DD-PBE0 on HSE06 geometries run on 4H-SiC (space group P63mc), vacancy of C next to interstitial H, 4H polytype, charge 0, spin 1/2, on the quasi-cubic site of C, about Cs symmetry, nucleus: C with 4 Si at 1.88 to 1.91 Å, 4.82 Å from the atom with the most spin finished: A_iso(¹³C) = 25.5 MHz, anisotropic ¹³C HFC A_aniso (A∥ = A_iso + 2A_aniso) = 3.51 MHz, N↑ − N↓ in the atom's Voronoi cell = 0.041 electrons